Simulation summary

With DFT-r2SCAN, we obtain for SnSi7 (C2/m) a crystal density of 3.017 g cm⁻³, a mean nearest-neighbor separation of 2.375 Å, an a of 25.86 Å, a b of 3.940 Å, a unit-cell parameter c of 6.838 Å and a β angle of the conventional unit cell of 95.10 deg.